First-principles data

4H-SiC, tungsten interstitial defect, 4H polytype, charge +1, spin 1/2, about C3v symmetry, nucleus: C with 4 Si at 1.88 to 1.89 Å, 5.06 Å from the atom with the most spin, mean of 3 alike; HSE06 hybrid DFT; ¹³C hyperfine tensor eigenvalue with the smallest absolute value 6.75 MHz; ¹³C hyperfine tensor eigenvalue with the second-largest absolute value 6.79 MHz; principal ¹³C hyperfine coupling constant of largest magnitude 8.46 MHz; core spin-polarisation contribution to the ¹³C Fermi contact term -0.33 MHz
diamond (C), hydrogen–vacancy defect pair (Hᵢ–V_C), charge -1, spin 1, about C3v symmetry, nucleus: C with 4 C at 1.54 to 1.55 Å, 2.44 Å from the atom with the most spin, mean of 6 alike; HSE06 hybrid DFT; ¹³C hyperfine tensor eigenvalue with the smallest absolute value 12.3 MHz; ¹³C hyperfine tensor eigenvalue with the second-largest absolute value 12.4 MHz; principal ¹³C hyperfine coupling constant of largest magnitude 18.3 MHz; core spin-polarisation contribution to the ¹³C Fermi contact term -1.80 MHz